DFT results

AlGa5N6 (10-10) surface [#157], 9.6 Å thick layer | r2SCAN meta-GGA | calculated minimum direct band gap 2.304 eV